Calculated properties

Compound & Space group & System & Functional & Remark & Result \\
\hline
B2 CaCd & Pm-3m & - & rVV10 & doubtful: it includes the strain energy of another functional's geometry & energy relative to the Pnma phase -64.54 meV per atom \\
Hf2GaC & R3m & at 2 GPa & r2SCAN meta-GGA & - & average vF 6.399 10⁵ m/s \\